An O atom (neighbours Ga at 1.82 Å (which has 5 O), Ga at 1.84 Å (4 O), Ga at 1.89 Å (4 O); 3.07 Å from the defect) at an O vacancy (charge +2; the missing O was bonded to 3 Ga; nearest metals Ga at 2.2 Å, Ga at 2.4 Å, Ga at 2.7 Å, Ga at 3.4 Å and Ga at 3.5 Å) in Ga2O3 in the amorphous phase was studied in r2SCAN with a full core hole (remark: such values missed their lab check; a learned potential made the glass), where its shift of the onset of the O K-edge absorption (relative to the same atom without the defect) equals -0.15 eV and its shift of the centroid of the O K-edge absorption (relative to the same atom without the defect) equals -0.03 eV. Within ωB97M-V/C-PCM//B3LYP-D4, the aqueous cleavage of the Si-N bond of Si(NHSiH3)2(OH)-NHSiH3 (a cluster model of silicon nitride) by F⁻ (3 further explicit waters, etchant at 1 mol/L, associative path) (remark: this method missed its lab check; the change with temperature is unreliable; ωB97M-V's Si-N barriers are far below those from measured etch rates) is found to have a log10 of the Eyring rate per bond in s⁻¹ (80 °C, 1 mol/L of etchant) of 1.4. Within transition-state theory with Eckart tunneling on PBE0-D3(BJ)//ωB97X-D3(BJ), the gas-phase reaction HCl + cyclo[OSiH2OSiH2] → HOSiH2OSiH2Cl (second reactant: a molecular model of a siloxane ring of two Si; surface modeled: silica) (remark: not checked against measurements; part of the path wasn't followed, so the barrier may be higher) is found to have a log10 of the rate constant in cm³ molecule⁻¹ s⁻¹ (100 °C, high-pressure limit) of -16.5, a log10 of the rate constant in cm³ molecule⁻¹ s⁻¹ (200 °C, high-pressure limit) of -15.7, a log10 of the rate constant in cm³ molecule⁻¹ s⁻¹ (300 °C, high-pressure limit) of -15.1 and a log10 of the rate constant in cm³ molecule⁻¹ s⁻¹ (400 °C, high-pressure limit) of -14.7. Within r2SCAN, a Zn atom (bonded to 4 O; 3.43 Å from the defect) at an O vacancy holding two H (charge +2; as one H on metal and a hydroxyl; the missing O was bonded to 2 In and 1 Zn; nearest metals In at 1.9 Å, Zn at 2.3 Å, In at 2.6 Å, Ga at 2.9 Å and Ga at 3.3 Å) in non-crystalline In–Ga–Zn oxide with [In]:[Ga]:[Zn] = 3:2:1 (remark: not checked against measurements; a learned potential made the glass; without the cell's charged background, about 0.2 eV higher per unit of positive charge; with the core hole its sign may differ) is found to have an initial-state Zn 1s binding-energy shift (relative to its element's mean in the defect-free film) of 0.19 eV and an initial-state Zn 1s binding-energy shift (relative to the same atom without the defect) of 0.53 eV. RhCl on Si-terminated RhSi(011) (MnP prototype, axes b < a < c) was studied in rev-vdW-DF2 (remark: some starts fell apart, so it may be short-lived), where its net Bader charge on the adsorbate equals -0.96 e, its work function change on adsorption (one adsorbate per 1.58 nm²) equals 0.29 eV and its highest harmonic wavenumber of the adsorbate equals 326 cm-1. Within r2SCAN on r2SCAN+rVV10 geometries, the reaction La-O + H2O → La-OH + H-O of one molecule with one La-O bond in LaAlO3 glass (at one representative 2.48 Å La–O bond, attacked La coordinated by 8 O, leaving O by 4 La at 94°, 98° and 147° to that bond) (remark: not checked against measurements; a learned potential made the glass; other bonds change too; the search is unsure in glasses with a metal) is found to have an energy of the molecule beside the bond before it reacts (relative to the free gas and the empty glass) of 0.01 eV. Within ωB97M-V/SMD//B3LYP-D4 with no outer waters, [SbOF2(OH)3]2− in water (S = 0 state in an octahedral environment) is found to have an intrinsic atomic orbital charge on Sb of 2.39 e, a mean intrinsic atomic orbital charge per F ligand of -0.70 e, a mean intrinsic atomic orbital charge per hydroxide ligand of -0.58 e, an intrinsic atomic orbital charge on the oxo ligand of -1.25 e and an intrinsic atomic orbital charge on the most positive H of 0.391 e. Within PBEsol ΔSCF on r2SCAN geometries, O on P's site in zinc-blende InP (space group F-43m) (charge +1, atom: In with 1 O at 2.34 Å and 3 P at 2.57 Å, 2.3 Å from the defect) (remark: such values missed their lab check, which had only other elements; one k-point can split like atoms by about 0.3 eV) is found to have a core-level In 3d binding-energy shift (relative to the perfect crystal) of 0.58 eV. Within r2SCAN+rVV10, non-polar orthorhombic (Pbcn) HfO2 with Mn on 6.25% of the cation sites and compensating vacancies on 3.12% of the O sites (stress-free, one quasi-random Hf30Mn2O62 cell) is found to have an effective coordination number of Mn of 4.8, a mean bond length of Mn of 2.103 Å, an effective coordination number of Hf of 5.7, a mean bond length of Hf of 2.075 Å, an effective coordination number of O of 2.9 and a mean bond length of O of 2.078 Å. The reaction O-[C3H9Si]* + MoCl5 → O-MoCl4* + [C3H9Si]Cl at a full inhibitor layer of (dimethylamino)trimethylsilane (bound by SiMe3(NMe2) + H* → SiC3H9* + C2H7N; 0.7 per nm²) on methylated amorphous SiO2 (a model of SiOCH), with 2.8 Si-CH3 and 1.4 OH per nm² (1.45 nm² cell, gas at 10 Pa) was studied in transition-state theory on HSE06-D3(BJ)//r2SCAN+rVV10 (remark: not checked against measurements; one patch of a glass that a learned potential made; the slab may have a lower form; with estimated vibrations), where its log10 of the net rate per site in s⁻¹, ignoring competing reactions (250 °C) equals -14.2, its log10 of the net rate per site in s⁻¹, ignoring competing reactions (400 °C) equals -11.2 and its log10 of the net rate per site in s⁻¹, ignoring competing reactions (550 °C) equals -9.3. a substitutional fluorine impurity (F_O) in low-density (4.75 g cm⁻³) amorphous InGaZnO4 (on a fourfold-coordinated O site with Zn (1.95, 2.00, 2.05 Å) and In (2.06 Å) neighbors in the pristine host) was studied in HSE06 (remark: a learned potential made the glass; not checked against measurements; one site in one model), where its transition level below conduction band (+1/-1) equals -0.89 eV. Within r2SCAN, sodium on the gallium site (Na_Ga) in zinc-blende gallium monophosphide is found to have a Bader charge of the Na atom (defect charge 0) of 0.79 e and a Bader charge of the Na atom (defect charge -2) of 0.78 e.